- tetragonal ordered Sn0.375Ge0.625S0.25Se0.5Te0.25 (#107): PET-OMat-S (machine-learned potential) (remark: doubtful: the cell and its end members may not have kept one structure) energy of mixing ΔE_mix (reference states: Sn4SSe2Te and Ge4SSe2Te, both in space group P4mm) -11.96 meV/atom